cubic Ni4PtHf [F-43m], copper atom occupying a platinum lattice site, 1-in-4 replacement by AM05 -> DOS near EF (about ±0.4 eV) 1.078 states/eV per atom
tetragonal AlCd2LiSe4 [I-4] by PBEsol0 -> computed maximum gap around the Fermi energy 3.238 eV, computed ε(lowest unoccupied) − ε(highest occupied) 3.238 eV
InGaAlSb3 [P3m1] by r2SCAN meta-GGA -> cell length a 4.446 Å, length of lattice vector c 21.81 Å
chalcopyrite InCuS2, tantalum atom occupying a copper lattice site, 1-in-8 replacement by HSE06 hybrid DFT (remark: doubtful: it includes the strain energy of another functional's geometry) -> energy of substitution 3.37 eV